Calculated properties

time-dependent r2SCAN run on Na2LaAlS4 (I-42m) finished: position of the main maximum of −Im(1/ε) in TD-DFT = 16.7 eV